{"formula": "monoclinic AgCsAsCl6", "sg": "C2, #5", "xc": "DFT-HSE06", "atomic volume [A^3/atom]": 34.7}
{"formula": "K3F2Cl", "sg": "P-3m1", "xc": "PET-MAD-S 1.6 (machine-learned potential)", "frequency of the lowest Γ-point optical mode (negative values denote imaginary frequencies) [cm^-1]": 87.85}
{"formula": "rhombohedral Mg3V2O8 (magnesium orthovanadate)", "sg": "R-3m, #166", "xc": "revM11", "calculated minimum vertical band gap [eV]": 10.96, "experiment": "Mg3V2O8 (Cmce): optical gap 3.85 eV (fundamental absorption boundary, optical absorption)"}
{"formula": "BeMgSn2As4", "sg": "I-42m", "xc": "SCAN", "calculated band gap Eg [eV]": 0.36}
{"formula": "Cs2SnGeF2Br4", "sg": "Pm", "xc": "PET-MAD-S 1.6+D3(BJ) (machine-learned potential)", "atomic volume [A^3/atom]": 29.9}
{"formula": "trigonal ZrTaN2 (zirconium tantalum nitride)", "sg": "P-3m1, #164", "xc": "PET-OMAD-S (machine-learned potential)", "atomic volume [A^3/atom]": 11.4}
{"formula": "orthorhombic CdSiO3 (cadmium metasilicate)", "sg": "Ibam, #72", "case": "on the lattice of ZnSiO3", "xc": "DFT-PBEsol", "frequency of the lowest Γ-point optical mode (negative values denote imaginary frequencies) [cm^-1]": -47.62, "average high-frequency dielectric constant": 3.182, "isotropically averaged refractive index n(λ → ∞)": 1.784, "experiment": "unstrained CdSiO3 (orthorhombic): refractive index 1.739 (at 589 nm, single value)"}
{"formula": "KBa2TaO5", "sg": "Immm", "xc": "r2SCAN+D3(BJ)-ATM", "remark": "doubtful", "electron band mass [m0]": 1.55}